r²SCAN on HSE06 geometries gives Cl on C's site in C (Fd-3m) (charge -1, spin 1, about C2v symmetry, nucleus: C with 4 C at 1.53 to 1.54 Å, 3.72 Å from the atom with the most spin, mean of 4 alike) (remark: in a test radical the isotropic part was over 25% off the all-electron value) an isotropic ¹³C hyperfine coupling constant of 8.53 MHz and a ¹³C anisotropic hyperfine parameter b (A∥ = a + 2b) of 0.62 MHz. DD-PBE0 on HSE06 geometries predicts that the point defect Oᵢ in 4H-CSi (4H polytype, charge +1, spin 1/2, about Cs symmetry, nucleus: C with 4 Si at 1.86 to 1.93 Å, 3.07 Å from the atom with the most spin, mean of 2 alike) has an isotropic ¹³C hyperfine coupling constant of 6.89 MHz, a ¹³C anisotropic hyperfine parameter b (A∥ = a + 2b) of 1.86 MHz and a N↑ − N↓ in the atom's Voronoi cell of 0.016 electrons.